DFT results

According to r2SCAN+rVV10, tetragonal (P42/nmc) Hf0.5Zr0.5O2 with Eu on 6.25% of the cation sites and compensating vacancies on 1.56% of the O sites (stress-free, one quasi-random Hf15Zr15Eu2O63 cell) has an effective coordination number of europium of 7.8, an average first-shell bond length of Eu of 2.362 angstrom, an effective coordination number of hafnium of 6.5, an average first-shell bond length of Hf of 2.132 angstrom, an effective coordination number of zirconium of 6.7 and an average first-shell bond length of Zr of 2.152 angstrom.
At the r2SCAN+rVV10 level, Eu-doped m-HfO2 (P21/c), 12.5 cat% Eu, with 3.12% compensating O vacancies (stress-free, one quasi-random Hf28Eu4O62 cell) shows an effective coordination number of europium of 6.6, an average first-shell bond length of Eu of 2.318 angstrom, an effective coordination number of hafnium of 6.5, an average first-shell bond length of Hf of 2.121 angstrom, an effective coordination number of oxygen of 3.3 and an average first-shell bond length of O of 2.135 angstrom.